First-principles data

CCSD(T)//ωB97X-D3(BJ) predicts that the gas-phase electron-impact dissociative ionization GaOI + e⁻ → I⁺ + GaO + 2e⁻ (remark: not checked against measurements) has a thermochemical threshold energy at 0 K of 12.83 eV.

PBE0-D3(BJ)//ωB97X-D3(BJ) predicts that the gas-phase ion-pair formation e⁻ + CoCp(C2H4) → CoCp⁻ + C2H4⁺ + e⁻ (remark: not checked against measurements; a structure keeps a stray imaginary mode) has a thermochemical threshold energy at 0 K of 11.30 eV.

r2SCAN-D4//ωB97X-D3(BJ) gives gaseous SnF2(NH2) (name: amidodifluorotin) (remark: not checked against measurements) a vertical ionization energy of 9.54 eV, a vertical electron affinity of 2.38 eV, an adiabatic electron affinity of 3.03 eV and an anion vertical detachment energy of 3.52 eV.

a mean-field microkinetic model on r2SCAN+rVV10//rev-vdW-DF2 (worse than guessing on published processes) gives thermal ALD of Ru on Ru(0001) from Ru(chd)(CO)3, then O2, then H2 (doses: 10 Pa for 2 s then 100 Pa for 10 s then 100 Pa for 10 s, with 5 s purges, chd: 1,3-cyclohexadiene) (remark: this model missed its lab check; the model has no sink for the precursor's carbon, so any that stays limits growth; self-limited growth, with solid RuO2 favoured) a net Ru growth per cycle (100 °C) of 4.0 atoms/nm².